First-principles data

Within PBEsol+D3, SrGeF [R-3m] (+4.5% shear strain between [1-100] and [11-20]) is found to have a CBM effective mass of 0.08 m_0. Within r²SCAN-L, Bi5As4Se [Immm] is found to have an electronic density of states near the Fermi level (within about 0.2 eV) of 0.412 states/eV per atom. CoAgRu5 [R3m] was studied in GGA-PBEsol, where its magnetic moment per atom equals 0.17 μB/atom. PtSnMoS6 [P3m1] was studied in vdW-DF-C09 (remark: doubtful: it includes the strain energy of another functional's geometry), where its formation enthalpy equals -0.69 eV per atom.